Calculated properties

- P substituting for Sc at the Σ5 (310)[001] symmetric tilt grain boundary in L12 Al3Sc, 1.89 solute atoms per nm²: r2SCAN meta-GGA shortest P-Al distance 2.37 Å, shortest P-Sc distance 2.62 Å, expansion normal to the boundary, relative to the clean one 0.06 Å
- P on the Cu site at the (101)[010] symmetric tilt grain boundary of θ-CuAl2, solute coverage 1.08 atoms/nm²: r2SCAN meta-GGA (remark: a lower structure of the clean boundary exists; the solute's site lies off the boundary plane) shortest P-Al distance 2.34 Å, shortest P-Cu distance 2.62 Å, expansion normal to the boundary, relative to the clean one 0.13 Å